Computed values

PBEsol run on orthorhombic Ti2GaAl intermetallic (Cmmm), (100) in-plane biaxial strain of -0.75% finished: density of electronic states g(E) within roughly 0.2 eV on either side of the Fermi level = 0.833 states/eV per atom, Fermi velocity averaged over the Fermi surface = 3.283 10⁵ m/s, strain energy = 1.807 meV/atom, mean in-plane stress (negative in compression) = -1.825 GPa